Computed values

KBa<sub>2</sub>Be<sub>2</sub>(BC<sub>4</sub>O<sub>12</sub>)(CO<sub>3</sub>)<sub>2</sub> (C2) was studied in HSE, where its Young's modulus in HSE06 equals 54 GPa, its shear modulus equals 21 GPa, its bulk modulus equals 40 GPa, its shear modulus of the softest plane and direction equals 8.0 GPa and its share of the volume's shrinking that falls along the least compressible direction equals -15.2 %.
LiAlO<sub>2</sub> (Pmmn) was studied in HSE, where its Young's modulus in HSE06 equals 227 GPa, its shear modulus in HSE06 equals 91 GPa, its bulk modulus in HSE06 equals 149 GPa and its Young's modulus over density equals 66.7 GPa cm³/g.
Within HSE, NaBaTaReO<sub>6</sub> (F-43m) is found to have a Young's modulus in HSE06 of 288 GPa, a shear modulus in HSE06 of 114 GPa and a bulk modulus of 204 GPa.
Within HSE, Ni<sub>6</sub>CoMn<sub>8</sub>O<sub>23</sub>F (P1) is found to have a Young's modulus in HSE06 of 248 GPa, a shear modulus in HSE06 of 97 GPa, a bulk modulus in HSE06 of 188 GPa and a Young's modulus along the stiffest direction of 303 GPa.